rhombohedral VMo5ZrN7 (space group R3m); DFT-r2SCAN (remark: doubtful); density of states within about 0.4 eV of the Fermi level 0.529 states/eV per atom; spin polarisation near the Fermi level 0.86 %; largest spin moment on one atom 1.529 μB
C18H10F2N2O4 (space group P-1), at 1 GPa; rVV10; density of states within about 0.4 eV of the Fermi level 0.086 states/eV per atom